## scission of surface-bound MoO(C2H4)F3 into surface-bound MoOF3 and C2H4 on Mo(110)
RPBE//rev-vdW-DF2 results
intrinsic activation energy of the surface step, from the adsorbed reactant: 0.26 eV

## β-Si3N4(0001) with surface densities of 6.0 nm⁻² for NH2 and 6.0 nm⁻² for NH, band of the rock of NH2 bonded to Si (3 modes per cell) at the reacting site after the step N-H* + Hf(MeCp)2Me(OMe) → N-Hf(MeCp)2(OMe)* + CH4, 1.5 nm² cell
PBEsol results
remark: not checked against measurements; the product may have lower forms; rough, from few k-points
per-cell infrared absorption intensity summed over x and y in the surface plane: 190 km/mol

## a regular Al-O bond near the interface of Al2O3 on Ga-terminated GaAs(001), 1.2 Å into the amorphous Al2O3 from interface 1, the upper cation-terminated (001) face of GaAs against Al2O3, total charge 0, reaction: Al-O + H2O → Al-OH + H-O
HISS results
remark: one path at one site in one model; not checked against measurements
Ea,fwd: 1.10 eV
activation energy of the reverse reaction: 0.14 eV
ΔE_rxn: 0.95 eV

## carbon in Fd-3m, rhenium on a lattice site, in its lowest form at each charge
r2SCAN results
trap level Et − Ev (1+/0): 1.12 eV
∂(ε(+1/0) − E_VBM)/∂P: 0 meV/GPa
linear pressure coefficient of E_CBM − ε(+1/0): 5 meV/GPa

## a-InGaZnO (In:Ga:Zn = 4:1:1), O atom (bonded to 1 In, 2 Ga and 1 Zn at 1.92 to 2.27 Å), defect-free, quenched sample 4
LAK on r²SCAN geometries results
remark: such values missed their lab check; a learned potential made the glass; the sign means little, as η is near 1
¹⁷O quadrupole coupling C_Q (eQV_zz/h): 2.70 MHz

## OH-covered wurtzite CoO(0001) (5.7 bridging OH/nm²) as a model for the native oxide on Co, reaction O-H* + Ru(tmm)(CO)3 → O-Ru(CO)3(tmm·H)* (Ru(tmm)(CO)3 = tricarbonyl(trimethylenemethane)ruthenium) at a full inhibitor layer of acetylacetone (enol) (bound by Hacac + OH* → C5H7O2* + H2O; 2.8 per nm²), less one molecule per cell,, 1.40 nm² cell, gas at 10 Pa
transition-state theory on HSE06-D3(BJ)//r²SCAN+rVV10 results
remark: not checked against measurements; from a constrained structure, not a true saddle; other bonds change too; the true top may be higher; with estimated vibrations
log10(r_net / s⁻¹) per site at 150 °C, competing reactions neglected: -14.9
log10(r_net / s⁻¹) per site at 250 °C, competing reactions neglected: -12.2
log10(r_net / s⁻¹) per site at 350 °C, competing reactions neglected: -10.6

## gaseous IrCp(CO)(SMe2)⁻, doublet, in loosely held pieces, anion of: carbonyl(cyclopentadienyl)(dimethyl sulfide)iridium
ωB97X-D3(BJ) results
remark: the ion is at best metastable
d_min(Ir–C): 1.800 Å
Ir–S separation: 4.698 Å

## Co(CO)(NO) adsorbed on CoSi(100) exposing both Co and Si atoms
rev-vdW-DF2 results
nitrogen–oxygen bond length in the adsorbate: 1.20 Å

## a-InGaZnO (In:Ga:Zn = 2:1:2), Ga atom (bonded to 4 O; 2.49 Å from the defect) at interstitial H (charge -1; as H on metal; nearest metals Zn at 1.6 Å, In at 2.1 Å, Zn at 2.5 Å, Ga at 2.5 Å and Zn at 3.2 Å)
LAK on r²SCAN geometries results
remark: such values missed their lab check; a learned potential made the glass; usually not the lowest form at this charge; includes a lasting rearrangement of the glass
C_Q(⁷¹Ga): -22.9 MHz

## zinc blende boron phosphide, sodium interstitial defect, charge +1, no free-carrier scattering, 1e20 defects/cm³
r²SCAN + T-matrix and Boltzmann transport results
remark: this method missed its lab check on dopants that give free carriers
lattice thermal conductivity at 300 K with defect scattering from force-constant changes only (defect mass neglected): 285 W/m-K

## Zr2Ga3 in Fdd2, r2SCAN structure, axes c < a < b
r²SCAN + SOC + Boltzmann transport with a constant relaxation time results
remark: the same calculation in r2SCAN missed its lab check on Hall coefficients for a constant mean free path
low-field Hall coefficient R0 for H ∥ a at T = 295 K: 1.79 ×10⁻¹⁰ m³/C
low-field ordinary Hall constant at 295 K for a field applied along the b direction (positive if hole-like): 0.395 ×10⁻¹⁰ m³/C
RH (ordinary, B → 0, B ∥ c, T = 295 K, negative if electron-like): 5.90 ×10⁻¹⁰ m³/C
direction-averaged ordinary low-field Hall coefficient RH at 295 K (negative for electrons): 2.70 ×10⁻¹⁰ m³/C

## HfO2 in Pca21, C on O's site next to a vacancy of O, in the lowest form on its migration path
r2SCAN results
remark: a rival form or path lies close; not checked against measurements
Ω_rel for q = -2 with EF at the valence-band maximum: 5.8 Å³
relaxation volume at charge -2, Fermi level at the bottom of the conduction band: 2.3 Å³

## single Pt atom on freestanding 1H-phase MoSe2 monolayer with two Se vacancies on opposite faces at nearest sites
HSE06+rVV10 on r²SCAN+rVV10 geometries results
remark: the same calculation in r2SCAN+rVV10 missed its lab check; the top is a crossing of two electronic states
relative energy of the permeation transition state (reference: isolated atom): -4.06 eV
energy difference between the penetration transition state and an adatom on the pristine sheet, positive if the transition state is higher: -1.23 eV

## amorphous InGaZnO4 (a-InGaZnO4), O atom (bonded to 1 In, 1 Ga and 2 Zn; 2.87 Å from the defect) at interstitial H (charge +1; as a hydroxyl; nearest metals Zn at 2.5 Å, Zn at 2.5 Å, In at 2.6 Å, Zn at 2.7 Å and Ga at 3.1 Å)
r2SCAN results
remark: such values missed their lab check; a learned potential made the glass; includes a lasting rearrangement of the glass; the sign means little, as η is near 1
¹⁷O quadrupole coupling C_Q (eQV_zz/h): 2.08 MHz
asymmetry ηQ of the quadrupole coupling tensor: 0.96

## AlN(0001) with 75% of the surface Al atoms bearing NH2 and 25% bearing NH3, reaction N-H* + MoO2(acac)2 → N-MoO(OH)(acac)2* (MoO2(acac)2 = bis(acetylacetonato)dioxomolybdenum), 1.00 nm² cell, gas at 10 Pa
transition-state theory on ωB97M-V//r²SCAN+rVV10 results
remark: r2SCAN+rVV10 missed its lab check on sticking probabilities; a higher saddle may lie on the way; crowded by its periodic images; other bonds change too; the polar slab has an unscreened field; with estimated vibrations
Arrhenius parameter Ea for the rate constant from the adsorbed state at 250 °C: 1.48 eV
common logarithm of the forward reaction rate coefficient (per second, from the adsorbed state) at 250 °C: -3.2
log10 of the reverse rate constant in s⁻¹ at 250 °C: 2.6
log10 of the one-way (forward) rate per site in s⁻¹ at 250 °C, with no reverse reaction: -8.4

## loss of C2H5* from Zn(C2H5)* to leave Zn* on the Co(0001) facet
harmonic transition-state theory on RPBE//rev-vdW-DF2 results
log10 of the forward rate constant in s⁻¹ at 200 °C: -1.4
log10 of the forward rate constant in s⁻¹ at 300 °C: 0.9
log10 of the forward rate constant in s⁻¹ at 400 °C: 2.5
lg(k_rev/s⁻¹) at 300 °C, site-normalised, unit coverages: 7.1